r2SCAN gives the (1 0 0) surface plane of irarsite (IrAsS) (space group P2<sub>1</sub>3) an E<sub>surf</sub> of 1.5 J m-2.
r2SCAN gives Ca5V3O13 (space group P63/m) a maximum local magnetic moment of 0.88 Bohr magnetons, a magnetic polarization J of 0.00 T and an energy of the lowest non-ferromagnetic order relative to the ferromagnetic state of -12 meV per magnetic atom.
GW (G0W0 from r2SCAN) predicts that SiSe (space group Cmc2<sub>1</sub>) (start: r²SCAN) has a calculated band gap of 1.3 eV.
r2SCAN+rVV10 predicts that GeSi<sub>2</sub>As<sub>3</sub> (space group P6<sub>3</sub>/mcm) has a cell volume per atom of 23 Å3/atom.